DFT results

At the PET-OMat-S (machine-learned potential) level, Ge2SiN4 [Fd-3m] (+2% biaxial strain in the (111) plane) shows an energy relative to the unstrained cell of 13.81 meV/atom and a mean in-plane stress, positive in tension of 11.09 GPa.
At the DFT (r2SCAN) level, Cu2CdHfSe2Te2 [Fmm2] (+1% biaxial strain in the (001) plane) shows an energy relative to the unstrained cell of 0.917 meV/atom and a mean in-plane stress, positive in tension of 0.536 GPa.
At the PET-OMAD-S (machine-learned potential) level, MnP-type NiSi [Pnma] (-1% biaxial strain in the (100) plane) shows an energy relative to the unstrained cell of 1.708 meV/atom and a mean in-plane stress, positive in tension of -2.300 GPa.
At the WC level, HfGeO4 [Cmmm] (+1% biaxial strain in the (001) plane) shows an energy relative to the unstrained cell of 2.638 meV/atom and a mean in-plane stress, positive in tension of 3.708 GPa.